DFT results

crystal  space group  theory  resistivity times mean free path along worst axis [×10⁻¹⁶ Ω m²]
Pd-Pt-Al compound Pd$_3$Pt$_2$Al  Cmmm  r²SCAN  13.0